Simulation summary

Formula & Symmetry & Functional & Result \\
\hline
Ge4SSe2Te & R3m & PET-MAD-S 1.6 (machine-learned potential) & G$_{Hill}$ 22.30 GPa; Young's modulus (Voigt–Reuss–Hill average) 54.19 GPa; c$_{11}$ 84.60 GPa; c$_{12}$ 23.79 GPa; c$_{13}$ 23.20 GPa; c$_{33}$ 26.30 GPa \\
InGaAl2Sb4 & Amm2, orthorhombic & GGA-PBEsol & G$_{Hill}$ 26.66 GPa; Young's modulus (Voigt–Reuss–Hill average) 67.87 GPa; Poisson's ratio from the Hill-averaged bulk and shear moduli 0.273; empirical Vickers hardness estimate 4.026 GPa; longitudinal wave velocity of the polycrystalline aggregate 4.145 km/s; S-wave velocity of the polycrystalline material 2.317 km/s \\
alpha-aluminium trifluoride & R$\bar{3}$c & PET-OMAD-S (machine-learned potential) & G$_{Hill}$ 57.18 GPa; Young's modulus (Voigt–Reuss–Hill average) 111.9 GPa; c$_{11}$ 101.8 GPa; c$_{12}$ -42.74 GPa; c$_{13}$ 25.39 GPa; c$_{33}$ 158.9 GPa \\
Ti$_{2}$VAg & P4$_{2}$/mmc & PET-MAD-S 1.6 (machine-learned potential) & G$_{Hill}$ 52.04 GPa; Young's modulus (Voigt–Reuss–Hill average) 137.8 GPa; c$_{11}$ 222.1 GPa; c$_{12}$ 77.85 GPa; c$_{13}$ 82.11 GPa; c$_{33}$ 246.4 GPa \\
MgGaBi & F-43m & WC & G$_{Hill}$ 7.42 GPa; Young's modulus (Voigt–Reuss–Hill average) 21.04 GPa; c$_{11}$ 70.90 GPa; c$_{12}$ 28.26 GPa; c$_{44}$ 2.97 GPa \\
Pb$_{2}$CdSn$_{3}$Te$_{6}$ & C2/m & GGA-PBEsol & G$_{Hill}$ 24.09 GPa; Young's modulus (Voigt–Reuss–Hill average) 61.70 GPa; Poisson's ratio from the Hill-averaged bulk and shear moduli 0.280; longitudinal wave velocity of the polycrystalline aggregate 3.286 km/s; S-wave velocity of the polycrystalline material 1.815 km/s; Θ$_{D}$ (elastic) 191.3 K \\
Ta$_{2}$Mo & Fmmm & PET-OMat-S (machine-learned potential) & G$_{Hill}$ 52.32 GPa; Young's modulus (Voigt–Reuss–Hill average) 144.6 GPa; Poisson's ratio from the Hill-averaged bulk and shear moduli 0.382; longitudinal wave velocity of the polycrystalline aggregate 4.334 km/s; S-wave velocity of the polycrystalline material 1.894 km/s; Θ$_{D}$ (elastic) 245.8 K \\
Ni$_{5}$PdB$_{6}$ & Cm & PET-OMat-S (machine-learned potential) & G$_{Hill}$ 57.22 GPa; Young's modulus (Voigt–Reuss–Hill average) 155.5 GPa; Poisson's ratio from the Hill-averaged bulk and shear moduli 0.359; longitudinal wave velocity of the polycrystalline aggregate 6.125 km/s; S-wave velocity of the polycrystalline material 2.874 km/s; Θ$_{D}$ (elastic) 458.3 K \\